First-principles data

We ran GLLB-SC on CsKMgSe2 in #115 and found that its CBM effective mass is 0.37 mₑ.

We ran PET-OMat-S (machine-learned potential) on YAlN2 in #156 and found that its E_f is -1.30 eV/atom.

We ran DFT (PBEsol) on Ge2BC2 in #139 and found that its E_f is 0.90 eV/atom.

When WAl3N4 in #187 is calculated with MS2, the cell volume per atom is 8.9 Å³/atom.

We ran DFT (PBE) on NaSc2AuO4 in #12 (-2.4% [100] uniaxial strain) and found that its cell volume per atom is 14.2 Å³/atom.

When Ga3SbB2N6 in P3m1 (on the lattice of Ga3AlB2N6) is calculated with vdW-DF-C09, the density of states within about 0.4 eV of the Fermi energy is 0.259 states/eV per atom.

When Be3CaO4 in #121 is calculated with PET-OMat-S (machine-learned potential), the bulk modulus B0 is 141 GPa.

We ran DFT (PBEsol) on Pb3C2Ge in #156 (3 GPa) and found that its density of states within about 0.4 eV of the Fermi energy is 0.238 states/eV per atom.

We ran DFT (PBEsol) on Li2FeCuO4 in #119 (-0.5% [001] uniaxial strain) and found that its calculated band-gap energy is 0.00 eV.

We ran HSE06 hybrid DFT on Li2PtO2 in #71 (at the lattice parameters of Li2NiO2) and found that its calculated band-gap energy is 2.35 eV.

When YScInN3 in #156 is calculated with GW (G0W0@PBE), the calculated band-gap energy is 1.98 eV.

When MnZnSe2 in #156 is calculated with DFT (PBEsol), the cell parameter a is 4.045 Å, the unit cell dimension c is 6.644 Å, the crystal density is 4.909 g/cm^3 and the mean NN distance is 2.465 Å. Measurements on Zn0.5Mn0.5Se (alloy, wurtzite, P63mc) find a density of 4.7869 g/cm³ (X-ray density, X-ray diffraction).